First-principles data

a-In-Zn-O (cation ratio In:Zn = 1:1), O atom (bonded to 2 In and 2 Zn; 2.49 Å from the defect) at an O vacancy with one H 3.4 Å away (charge -1; as H on metal; the missing O was bonded to 3 In and 1 Zn; the metals nearest to the vacant site are Zn at 1.6 Å, In at 1.9 Å, In at 1.9 Å, In at 2.8 Å and In at 3.4 Å); DFT-r2SCAN (remark: such values missed their lab check; a learned potential made the glass; it may ionize in a larger cell; metals trap two of the electrons, and in HSE06 such forms are almost never as stable as charge +1); C_Q(¹⁷O) 3.60 MHz; asymmetry parameter η of the electric field gradient tensor 0.35
a-In-Ga-O (cation ratio In:Ga = 1:2), O atom (bonded to 1 In and 2 Ga; 3.63 Å from the defect) at an O vacancy (charge 0; the missing O was bonded to 1 In and 2 Ga; nearest metals Ga at 1.5 Å, In at 1.5 Å, Ga at 2.5 Å, Ga at 3.3 Å and In at 3.4 Å); DFT-r2SCAN (remark: such values missed their lab check; a learned potential made the glass); C_Q(¹⁷O) 5.36 MHz; asymmetry parameter η of the electric field gradient tensor 0.46
a-In-Zn-O (cation ratio In:Zn = 2:1), O atom (neighbours In at 2.05 Å (which has 5 O), Zn at 2.05 Å (4 O), In at 2.08 Å (5 O); 2.72 Å from the defect) at an O vacancy with one H 3.7 Å away (charge -1; as H on metal; the missing O was bonded to 1 In and 2 Zn; the metals nearest to the vacant site are Zn at 1.7 Å, In at 1.8 Å, Zn at 1.8 Å, Zn at 3.0 Å and In at 3.4 Å); LAK on r2SCAN geometries (remark: such values missed their lab check; a learned potential made the glass; it may ionize in a larger cell; metals trap two of the electrons, and in HSE06 such forms are almost never as stable as charge +1); C_Q(¹⁷O) -4.42 MHz; asymmetry parameter η of the electric field gradient tensor 0.43
amorphous Ga-Zn oxide (Ga:Zn = 1:1), O atom (bonded to 2 Ga and 1 Zn; 2.51 Å from the defect) at interstitial H (charge -1; as a hydroxyl; nearest metals Ga at 2.5 Å, Zn at 2.6 Å, Zn at 2.7 Å, Ga at 2.7 Å and Ga at 3.6 Å); DFT-r2SCAN (remark: such values missed their lab check; a learned potential made the glass; metals trap two of the electrons; includes a lasting rearrangement of the glass); C_Q(¹⁷O) 4.96 MHz; asymmetry parameter η of the electric field gradient tensor 0.29
amorphous Ga-Zn oxide (Ga:Zn = 5:1), O atom (bonded to 3 Ga; 2.59 Å from the defect) at interstitial H (charge -1; as H on metal; nearest metals Ga at 1.6 Å, Ga at 2.6 Å, Ga at 2.7 Å, Ga at 2.8 Å and Zn at 2.9 Å); LAK on r2SCAN geometries (remark: such values missed their lab check; a learned potential made the glass; usually not the lowest form at this charge); C_Q(¹⁷O) 3.76 MHz
amorphous In-Ga-Zn-O (In:Ga:Zn = 2:3:1), O atom (bonded to 4 In; 3.68 Å from the defect) at interstitial H (charge -1; as a hydroxyl; nearest metals In at 2.3 Å, Ga at 2.5 Å, Ga at 2.6 Å, Ga at 2.7 Å and Zn at 3.0 Å); HSE06 on r2SCAN geometries (remark: such values missed their lab check; a learned potential made the glass; metals trap two of the electrons, and in HSE06 such forms are almost never as stable as charge +1; includes a lasting rearrangement of the glass); C_Q(¹⁷O) -1.91 MHz
a-Ga-Zn-O (cation ratio Ga:Zn = 1:5), O atom (bonded to 4 Zn at 1.98 to 2.05 Å), defect-free quenched configuration #3; LAK on r2SCAN geometries (remark: such values missed their lab check; a learned potential made the glass); C_Q(¹⁷O) -1.66 MHz
amorphous In-Ga-Zn-O (In:Ga:Zn = 1:3:2), O atom (bonded to 2 Ga and 1 Zn; 3.66 Å from the defect) at an O vacancy holding two H (charge +2; as one H on metal and a hydroxyl; the missing O was bonded to 2 Ga and 2 Zn; nearest metals Zn at 1.5 Å, Ga at 1.9 Å, Zn at 2.2 Å, Ga at 2.3 Å and Ga at 3.3 Å); LAK on r2SCAN geometries (remark: such values missed their lab check; a learned potential made the glass); C_Q(¹⁷O) 4.37 MHz